First-principles data

[HSE06, as a correction to r²SCAN] rocksalt BaO [Fm-3m], (100) face: HSE06 ionization potential of the most stable surface = 3.70 eV, depth of the HSE06 conduction band minimum below the vacuum level = 0.38 eV; vs experiment: BaO (Fm-3m): ionisation energy = 5 eV (photoemission threshold), electron affinity = 1.3 eV
[r²SCAN+D4] tsumoite (BiTe): bulk modulus K = 29 GPa
[G0W0 with spin-orbit coupling] Bi2Ca6S9 [P-31m]: calculated bandgap = 2.65 eV
[r²SCAN+rVV10] Ta2InCuS4 [P3m1], (0001) face, same facet, different termination (remark: perhaps lowered by a distortion): γ_surf = 0.49 J/m2